- the gas-phase dissociative electron attachment e⁻ + SiH3(dmae) → SiH2(dmae) + H⁻, dmae: 2-dimethylaminoethoxo: r²SCAN-D4//ωB97X-D3(BJ) (remark: not checked against measurements) thermodynamic threshold (T = 0 K) 2.92 eV
- gas-phase dissociative ionization e⁻ + AgCp → Ag⁺ + Cp + 2 e⁻: CCSD(T)//ωB97X-D3(BJ) (remark: not checked against measurements) thermodynamic threshold (T = 0 K) 9.13 eV
- the gas-phase dissociative ionization e⁻ + MoHF4 → MoHF3 + F⁺ + 2 e⁻: CCSD(T)//ωB97X-D3(BJ) (remark: not checked against measurements) thermodynamic threshold (T = 0 K) 21.16 eV
- gas-phase electron–SnClI collision process yielding the SnI⁺ fragment ion, a neutral Cl atom and 2 free electrons: CCSD(T)//ωB97X-D3(BJ) (remark: not checked against measurements) thermodynamic threshold (T = 0 K) 10.76 eV
- gas-phase dissociative electron attachment e⁻ + TaF4(NHMe) → TaF3(NHMe) + F⁻: r²SCAN-D4//ωB97X-D3(BJ) (remark: not checked against measurements) thermodynamic threshold (T = 0 K) 3.06 eV
- the gas-phase ion-pair formation e⁻ + SnEtCl2 → SnEtCl⁺ + Cl⁻ + e⁻: ωB97M-V//ωB97X-D3(BJ) (remark: not checked against measurements) thermodynamic threshold (T = 0 K) 7.16 eV
- the gas-phase dissociative electron attachment e⁻ + Se(iPr)Cl → SeCl + iPr⁻: PBE0-D3(BJ)//ωB97X-D3(BJ) (remark: not checked against measurements) thermodynamic threshold (T = 0 K) 2.88 eV
- the gas-phase dissociative ionization e⁻ + LaI2(OH) → LaI(OH) + I⁺ + 2 e⁻: B2GP-PLYP-D3(BJ)//ωB97X-D3(BJ) (remark: not checked against measurements; includes a large, rough spin-orbit shift) thermodynamic threshold (T = 0 K) 14.22 eV